- CuAuGaAlTe4 (space group I-4), temperature: 600, bands: hse06, carriers: holes, doping: 19: r²SCAN's bands fitted to HSE06's (with spin-orbit coupling) band gap of the bands used, in HSE06 with spin-orbit coupling 1.06 eV
- LuIrSi3 (space group I4mm), (213) surface: r²SCAN surface energy 1.4 J/m²
- KNbS2 (space group P-6m2): r²SCAN+rVV10, without spin-orbit coupling, averaged at 300 K, over all directions mean hole mass 0.56 mₑ
- Ba2ZrTe2Se2 (space group Pbam): r²SCAN+rVV10 shear modulus 22 GPa, Young's modulus 55 GPa
- Rh3In3Ge4 (space group Im-3m), (211) surface: r²SCAN work function 4.3 eV
- Ca2TeSe (space group R-3m): r²SCAN+rVV10 bulk modulus 47 GPa
- Y3Au3Bi4 (space group P3m1): HSE06 calculated band gap 0.0 eV
- LiCu5HfWTe8 (space group Imm2): HSE06 calculated band gap 1.2 eV
- LaAgZnTeO6 (space group P21): r²SCAN magnetic moment 0.0 μB per atom
- Cu4SiPS4 (space group I-4): r²SCAN density 4.21 g/cm³, energy above competing phases 113 meV/atom, cohesive energy 3.89 eV/atom, states at Fermi level 0.60 per eV per atom
- CuAu2NbTeSe3 (space group Cm): r²SCAN calculated band gap 1.0 eV
- ZnIn2As2Br2 (space group Pmn21): r²SCAN, without spin-orbit coupling electron effective mass 0.16 electron masses
- BiIn2Te4 (space group I4/m): HSE06 calculated least direct gap 1.27 eV
- CuSbTeSe (space group Pnma), temperature: 600, bands: hse06, carriers: holes, doping: 19: AMSET without the carriers' screening of phonons (r²SCAN's bands fitted to HSE06's, with spin-orbit coupling) mobility of holes at 600 K by AMSET 16 cm²/(V s), mobility of holes at 600 K by AMSET along the second-best axis 15 cm²/(V s), share of polar phonons in the pure crystal's scattering of holes at 600 K 95 %, rate at which polar phonons scatter holes in the pure crystal at 600 K 96.7 per ps, mobility with 10¹⁹ holes per cm³ at 600 K by AMSET 15 cm²/(V s), conductivity with 10¹⁹ holes per cm³ at 600 K by AMSET 24 S/cm
- Mn2Si (space group P4/nmm): r²SCAN largest atomic moment 3.63 μB, magnetisation 0.00 T, size of the spin polarisation at Fermi level 0.00 %, lead of parallel spins over the best other order -16 meV per magnetic atom
- BaScHfSbS6 (space group Pc): HSEsol volume 24 Å³ per atom